First-principles data

With DFT (r2SCAN), we obtain for tetragonal Be7Cu8Fe (I4/mmm, tetragonal) (close dopant pair) a shortest Fe···Fe pair distance d_min of 2.388 Å.

With hybrid DFT (HSE06), we obtain for FeCoTe4 (P2/m) a computed electronic band gap of 0.0 eV.

With hybrid DFT (HSE06), we obtain for hexagonal As2Hf6V(10-10) surface (P-62m, hexagonal) (12.7 Å slab) a computed electronic band gap of 0.0 eV.

With r2SCAN+SOC, we obtain for cubic MgPdZnZr (F-43m, cubic) a density of states within about 0.4 eV of the Fermi energy of 0.467 states/eV per atom.

With DFT (r2SCAN), we obtain for copper replacing gold (Cu_Au) in hexagonal Au2BaSn (P63/mmc, hexagonal) (25% Cu doping) a unit-cell parameter a of 4.686 Å, a length of lattice vector c of 11.53 Å, a mean dopant–neighbour distance over the 10 closest atoms of 3.118 Å and a per-atom volume change ΔV/V_0 of -1.608 %.

With MS1, we obtain for orthorhombic BaFe2P4Rh2Sr (C222, orthorhombic) a volume per atom of 18 Å³ per atom.

Calculations on rhombohedral LaRh6Se8 (R-3, rhombohedral) with HSE12s yield a density of states within about 0.4 eV of the Fermi energy of 0.314 states/eV per atom.

With DFT (r2SCAN), we obtain for monoclinic O5TiW(010) surface (Cm, monoclinic) (3.8 Å slab) a surface energy σ of 0.6 J m-2.